r²SCAN run on K6CuF12 [R-3] finished: other spins edge below the valence band top = 0.55 eV, other spins edge above the conduction band bottom = 5.65 eV